PBEsol on HSE06 geometries run on interface model of orthorhombic Hf0.5Zr0.5O2(100) on a-SiO2, O vacancy (charge 0; 3.0 Å into the amorphous SiO2 from the interface; nearest its centre are Si at 1.4 Å, Si at 1.4 Å and O at 2.3 Å) in a stack (remark: atoms' shifts narrowly missed their lab check; one small model of the interface; the alloy is an ordered stand-in) finished: defect-induced initial-state O 1s core-level shift for one atom 2.7 Å from the defect center = -0.16 eV, defect-induced initial-state Si 2p core-level shift for one atom 3.1 Å from the defect center = 0.08 eV, defect-induced initial-state O 1s core-level shift for one atom 3.1 Å from the defect center = 0.00 eV, defect-induced initial-state O 1s core-level shift for one atom 3.3 Å from the defect center = 0.00 eV, initial-state ΔBE(O 1s) due to the defect (avg. of 3 atoms, 3.4 Å from defect center) = 0.01 eV, defect-induced initial-state Si 2p core-level shift for one atom 3.4 Å from the defect center = -0.02 eV